optPBE-vdW predicts that Au5Ag6Cu (space group Immm, No. 71) has a density of states within about 0.4 eV of the Fermi level of 0.271 states/eV per atom. SevenNet-0 (machine-learned potential) gives LuY2Fe3Co6 (space group R-3m) an energy of formation of -0.2 eV/atom. GGA-PBEsol gives a film, in (11-20) orientation, of ruthenium monoboride (thickness of about 7 Å, with substitution of the outermost Ru by Os) a mean distance to the nearest neighbour of 2.104 Å, a height between the outermost atoms of 5.547 Å and a distance from a replaced site to the nearest atom of the rest of the film of 2.043 Å. r²SCAN predicts that In3Te(110) (space group P4/mmm, No. 123) (13.9 Å thick film) has a surface energy of 0.3 J/m2. EV93 predicts that a neutral S vacancy (site 1 of 8) in TiSn3S8 (space group P3m1) (48-atom cell) has a net spin moment of the cell of 2 μB and a largest spin moment on one atom of 0.553 μB. LDA predicts that a N substitutional on O in Ag2AsOF5 (space group Imm2, No. 44) (1/4 substitution) has a net spin moment of the cell of 1 μB and a largest spin moment on one atom of 0.845 μB. HSE gives the (010) surface of InGaS2 (space group C2/c) (11.9 Å film) an electron affinity of 5.2 eV. SG4 gives MgHfNiCu(110) (space group F-43m, No. 216) (6.6 Å thick film) a work function of 3.9 eV. GGA-PBEsol predicts that Ti4TaFe5(110) (space group P4/mmm, No. 123) (8.3 Å thick film) (remark: doubtful) has a spin polarisation near the Fermi level of -6.02 % and a largest spin moment on one atom of 0.312 μB. r²SCAN gives a neutral missing Cr atom in BaZnCr2O8 (space group R-3, No. 148) (36-site supercell, all Δμ = 0 relative to the elemental phases) a defect formation energy of 14.5 eV. r²SCAN+D3(BJ) gives a neutral missing Sr atom in Sr2Mg6Zn3 (space group P31m, No. 157) (supercell of 33 atoms) a density of states within about 0.4 eV of the Fermi level of 0.579 states/eV per atom. LDA gives CrRh2Te4(001) (space group C2/m, No. 12) (5.9 Å thick film) a density of states within about 0.2 eV of the Fermi level of 0.754 states/eV per atom, a spin polarisation near the Fermi level of -8.44 % and a largest spin moment on one atom of 2.115 μB. r²SCAN+SOC gives the (100) surface of Pd7CuP2 (space group I4/mmm) (5.8 Å film) (remark: doubtful: it includes the strain energy of another functional's geometry) a surface energy of 1.3 J/m2. HISS predicts that scheelite lutetium orthovanadate(101) (13.5 Å thick film) has a calculated smallest direct gap of 5.270 eV. In the lab, bulk LuVO4 (I41/amd) shows a band gap of 3.8 eV (single crystal). AM05 predicts that a Sn substitutional on As in La2Pd2PAsO2 (space group P4mm, No. 99) (1/4 substitution) (remark: doubtful: it includes the strain energy of another functional's geometry) has a substitution energy of 0.2 eV. r²SCAN+rVV10+SOC predicts that I substituting for Te in La3RuTe (space group C2/m) (1 in 6) (remark: doubtful: the cells may differ in a second way, such as a distortion that only some of them made, so their differences needn't come from the stated change) has a density of states within about 0.4 eV of the Fermi level of 0.690 states/eV per atom. PET-OMat-S (machine-learned potential) predicts that a neutral Sb-on-S antisite (site 3 of 4) in a sheet of Sb6S4Se2Te3 (30-site supercell, all Δμ = 0 relative to the elemental phases) has a defect formation energy of 0.8 eV. HSE predicts that RhPt2Ni2Al5(110) (space group P4/mmm, No. 123) (8.3 Å thick film) has a work function of 4.9 eV. r²SCAN+SOC predicts that a vanadium substitutional on Ti in MAX-phase Ti2GaC (1/16 substitution) has a substitution energy of 0.5 eV. r²SCAN predicts that a Pt substitutional on Ir in La3IrO7 (space group Cmcm, No. 63) (1/4 substitution) has a density of states within about 0.4 eV of the Fermi level of 0.183 states/eV per atom, a spin polarisation near the Fermi level of -70.50 %, a net spin moment of the cell of 7 μB and a largest spin moment on one atom of 1.082 μB. GGA-PBEsol predicts that TlInF3(110) (space group C2/m, No. 12) (16.7 Å thick film) has an electron affinity of 3.6 eV. MS-B86bl gives the (010) surface of Zr8CN2 (space group C2/m) (11.5 Å film) a density of states within about 0.2 eV of the Fermi level of 0.820 states/eV per atom. HISS+SOC predicts that a (001) film of LiInF3 (about 13 Å thick (on the ordered crystal's own axes), with Ga for the outermost In) (remark: doubtful: this k-mesh is coarse for a metal) has a work function of 5.6 eV. LDA gives HgZn2Te3(100) (space group I-4m2, No. 119) (8.8 Å thick film) (remark: doubtful: it includes the strain energy of another functional's geometry) a surface energy of 0.4 J/m2. TM gives a neutral Cu-on-Co antisite (11-fold site) in Co2PtCu4Al3 (space group P3m1, No. 156) (30-site supercell, all Δμ = 0 relative to the elemental phases) (remark: doubtful: it includes the strain energy of another functional's geometry) a defect formation energy of -0.6 eV. HSE gives cobalt(0001) (space group P6/mmm, No. 191) (11.2 Å thick film) (remark: doubtful: it includes the strain energy of another functional's geometry) a surface energy of 1.3 J/m2. As measured, Co (Fm-3m) has a mean surface energy of 2.282 J/m² (high temperature, near melting point). GGA-PBEsol gives Mn2RuAl5 (space group Imm2, No. 44) a volume of 13 Å³/atom. HSE gives the (11-20) surface of MgCd2HgTe4 (space group P3m1) (6.9 Å film) a surface energy of 0.2 J/m2. GGA-PBEsol gives Fe3Al2B2 (space group Cmmm, No. 65) an energy of formation of -0.4 eV/atom. mBEEF gives hexagonal YGaO3 (space group P63cm) (remark: doubtful: it includes the strain energy of another functional's geometry) an energy of formation of -3.0 eV/atom. r²SCAN+rVV10 gives a neutral Li interstitial in Cu2MnSiSe4 (space group I-42m) (32-atom cell, from the pure elements) a defect formation energy of 0.0 eV. PBEsol+DMFT gives a Pt substitutional on Ni in IrNi2Sb6 (space group P-31m, No. 162) (1/6 substitution) a largest lasting moment of a d shell in the paramagnet of 0.023 μB and a largest instantaneous moment of a d shell of 0.974 μB.